First-principles data

formula	space group	case	method	remark	result
germanium (Ge)	-	complex of Sb at a substitutional site and a single vacancy (Sb_Ge–V_Ge), q = -1, S = 1, approximately C3v symmetry, experimental lattice	PBEsol on HSE06 geometries	the ground state is unsure; probably depends on the cell's size	combined contribution of all germanium atoms to the net spin magnetisation 1.99 electrons; combined contribution of all antimony atoms to the net spin magnetisation 0.01 electrons
rutile GeO2	P42/mnm	vanadium (V, which isn't a vacancy) on Ge's site, charge -1, spin 1, about D2h symmetry	r²SCAN on HSE06 geometries	-	combined contribution of all germanium atoms to the net spin magnetisation 0.05 electrons; combined contribution of all oxygen atoms to the net spin magnetisation 0.16 electrons; combined contribution of all vanadium atoms to the net spin magnetisation 1.79 electrons
zinc blende GeSi	F-43m	complex of a P substitutional on Ge and a Sb substitutional on Si (P_Ge–Sb_Si), ordered alloy, q = +1, S = 1/2, approximately C_3v symmetry	r²SCAN on HSE06 geometries	-	combined contribution of all germanium atoms to the net spin magnetisation 0.28 electrons; combined contribution of all phosphorus atoms to the net spin magnetisation 0.25 electrons; combined contribution of all antimony atoms to the net spin magnetisation 0.22 electrons; combined contribution of all silicon atoms to the net spin magnetisation 0.25 electrons